HISS run on Si dangling bond (backed by three N) near the interface of SiO2 on Si3N4, depth in a-Si3N4 = 6.8 Å, relative to interface 1 (remark: one site in one model; a lower state of another sort isn't counted; the same calculation in HSE06 missed its lab check) finished: Et − Ev (+1/-1), a-Si3N4 = 4.06 eV